Computed values

| compound | space group | case | theory | ΔE$_{hydrolysis}$ (to H$_2$S) [eV per H₂O] |
|---|---|---|---|---|
| HgCd$_4$S$_5$ | #160 | anion: S | r2SCAN+rVV10 | 0.49 |
| SiSeS | #14 | anion: S | r2SCAN+rVV10 | -1.18 |
| Ca$_{18}$Ga$_{17}$SbSe$_{18}$S$_{27}$ | #156 | anion: S | vdW-DF-cx | 0.08 |
| tetragonal SiS$_2$ | - | anion: S | HSE06 | -1.10 |
| orthorhombic LiGaS$_2$ | - | anion: S | r2SCAN+rVV10 | 0.02 |
| Rb$_2$CuVS$_4$ | #70 | anion: S | r²SCAN | 0.23 |
| Pb$_{15}$MnS$_{48}$ | #1 | anion: S | r2SCAN+rVV10 | 0.14 |